{"compound": "Hf3N4Zr2", "space_group": "C2/m, monoclinic", "system": "(201) surface plane", "method": "r2SCAN", "WF [eV]": 3.09}
{"compound": "Ce2(CN2)NCl", "space_group": "Cmmm", "method": "r2SCAN", "calculated smallest direct band-gap energy Eg,dir [eV]": 0.39}
{"compound": "MoO6Sc2", "space_group": "P321, trigonal", "system": "(10-10) surface plane, against: CdTe", "method": "band alignment in G0W0 (on r2SCAN's bands)", "remark": "a learned potential puts a cut that couldn't be used 0.10 J/m² lower", "conduction-band discontinuity ΔEC with respect to CdTe (one-shot GW, lowest-energy surface) [eV]": -0.84, "one-shot GW hole barrier ΔEv from CdTe for the most stable surface [eV]": 2.89, "limiting energy barrier from CdTe calculated with one-shot GW [eV]": -0.84}
{"compound": "LaPr3", "space_group": "I4/mmm, tetragonal", "method": "r2SCAN", "G-modulus [GPa]": 11, "Young's modulus of elasticity [GPa]": 30}